Simulation summary

[r²SCAN+rVV10] LiCuFe₂Se₄ (space group I4̄): maximum magnetic moment on an individual atom = 3.45 μB, magnetic polarization J = 0.00 T, energetic preference for ferromagnetism over the lowest-lying alternative ordering = -421 meV per magnetic atom
[r²SCAN+U+rVV10] CaFeF₅ (space group C2/c): maximum magnetic moment on an individual atom = 4.05 μB, magnetic polarization J = 0.00 T, energetic preference for ferromagnetism over the lowest-lying alternative ordering = -38 meV per magnetic atom
[DFT (r2SCAN)] ZnCoS₂ (space group P3m1): maximum magnetic moment on an individual atom = 2.29 μB, magnetic polarization J = 0.00 T, energetic preference for ferromagnetism over the lowest-lying alternative ordering = -118 meV per magnetic atom
[DFT (r2SCAN)] ScPdB (space group F4̄3m): maximum magnetic moment on an individual atom = 0.11 μB, magnetic polarization J = 0.10 T, Fermi-level spin polarization magnitude = 28 %, energetic preference for ferromagnetism over the lowest-lying alternative ordering = 1 meV per magnetic atom
[DFT (PBE)] ZrFe₃B₂ (space group P6/mmm): maximum magnetic moment on an individual atom = 0.99 μB, magnetic polarization J = 0.49 T, Fermi-level spin polarization magnitude = 50 %, energetic preference for ferromagnetism over the lowest-lying alternative ordering = 13 meV per magnetic atom
[r²SCAN+rVV10] LaCrS3 (space group Pnma): maximum magnetic moment on an individual atom = 2.71 μB, magnetic polarization J = 0.00 T, energetic preference for ferromagnetism over the lowest-lying alternative ordering = -10 meV per magnetic atom
[DFT (r2SCAN)] Pa₂Pt₂Sn (space group Cmmm): maximum magnetic moment on an individual atom = 0.50 μB, magnetic polarization J = 0.00 T, Fermi-level spin polarization magnitude = 0.0 %, energetic preference for ferromagnetism over the lowest-lying alternative ordering = -13 meV per magnetic atom
[hybrid DFT (HSE06)] KVWCl₆ (space group P1): maximum magnetic moment on an individual atom = 2.37 μB, magnetic polarization J = 0.00 T